Q: What does r²SCAN+rVV10 give for the reaction NH3(g) → NH2* + H* (dissociative adsorption; NH2 goes to the Ga atom and H to the N atom) at two bonded surface atoms (bare Ga and bare N) on clean (10-10) face of GaN in which one magnesium atom occupies the nearest like surface site sharing no bond with the reaction site (1.32 nm² cell)?
A: The Bader charge of the reacting Ga atom at the transition state is 1.68 e and the Bader charge of the reacting H atom at the transition state is 0.50 e.

Task: estimate the r²SCAN+rVV10 result for the reaction AsH3(g) + Cl* → AsH2* + HCl(g) (exchange with a surface group; the molecule's H atom bonds to the surface group's Cl atom, and the rest of the molecule stays on the surface) at a surface Ga atom on otherwise clean GaP(110) (a neighbouring P bears H, 1.25 nm² cell) (remark: charges from the smooth valence density).
Answer: Bader charge on the reacting Ga atom in the transition state 0.88 e, Bader charge on the reacting Cl atom in the transition state -0.35 e, Bader charge on the reacting As atom in the transition state 0.18 e and Bader charge on the reacting H atom in the transition state 0.35 e

Q: What does r²SCAN+rVV10 give for the etch step *GaBr + HBr(g) → *GaBr-Br + H (on 1 As), where Br is shared with Ga (HBr splitting its H-Br bond; once the site has reacted with 1 HBr) on bare (110) surface of In0.5Ga0.5As (1.46 nm² cell) (remark: the alloy is an ordered stand-in; the molecule first splits at other atoms; the saddle covers only a later part of the step; charges from the smooth valence density)?
A: The Bader charge of the reacting Ga atom at the transition state is 0.98 e, the Bader charge of the reacting As atom at the transition state is -0.28 e, the Bader charge of the reacting Br atom at the transition state is -0.59 e and the Bader charge of the reacting H atom at the transition state is -0.19 e.

Task: estimate the r²SCAN+rVV10 result for the reaction O-GaEt2* + H2O2 → O-GaEt(OEt)* + H2O (oxidant's insertion; following O-H* + GaEt3 → O-GaEt2* + C2H6; the grafted Ga is bonded to one O and one OH of the surface) on α-cristobalite SiO2(101) with a single-silanol density of 4.9 nm⁻² (1.63 nm² cell) (remark: the saddle covers only a later part of the step; charges from the smooth valence density).
Answer: Bader charge on the reacting Ga atom in the transition state 1.64 e, Bader charge on the reacting C atom in the transition state 0.53 e and Bader charge on the reacting H atom in the transition state 0.64 e